DFT results

one Hf atom on suspended single-layer 1H-MoTe$_2$ containing one Mo vacancy, adsorbed state, 62-atom supercell of the sheet by HSE06+rVV10 on r2SCAN+rVV10 geometries (remark: the spin state depends on the k-mesh) -> HOMO energy relative to the vacuum level on the atom's side -5.30 eV, ε$_{LUMO}$ relative to E$_{vac}$ on the atom's side -4.61 eV